trigonal ordered W₀.₅Mo₀.₅Se₁.₅Te₀.₅ (space group P3m1, No. 156) by HSE -> computed bandgap 1.1 eV
monoclinic TiW₄ (space group C2/m, No. 12) by PET-OMat-S (machine-learned potential) -> volume 16 Å³ per atom